With ωB97X-D3(BJ), we obtain for the exit-channel complex of the gas-phase IrCl₃ + AlI₃ → IrCl₂I + AlClI₂ ligand exchange (triplet) a length of the Ir–Cl bond that is cleaved in the reaction of 4.82 Å, a MBO of the Ir–Cl bond that breaks in the reaction of 0.00, a length of the Al–I bond that is cleaved in the reaction of 4.79 Å, a MBO of the Al–I bond that breaks in the reaction of 0.02, a d(Ir–I) for the bond formed by the reaction of 2.51 Å and an Ir–I Mayer BO (bond made in the reaction) of 1.15.
With ωB97X-D3(BJ), we obtain for the gas-phase protolysis IrCl3 + (CH3)2NNH2 → Ir(CH3N(CH3)NH)Cl2 + HCl a first reactant's reacting Ir–Cl bond length of 2.18 Å, a Mayer's bond order for the reacting iridium-chlorine bond in the first-listed reactant of 1.14, a Hirshfeld atomic charge on iridium in reactant 1 of 0.28 e, a bond distance d(H–N) (reactant 2, reacting bond) of 1.01 Å and a BO_Mayer(H–N) of the reacting bond in reactant 2 of 0.99.